First-principles data

Formula & Space group & observed & Method & Calculated Eg [eV] \\
\hline
SnS₂ & Fd3̄m & SnS2 (hexagonal, P-3m1): band gap = 2.3 eV & HSE06@PBE & 1.94 \\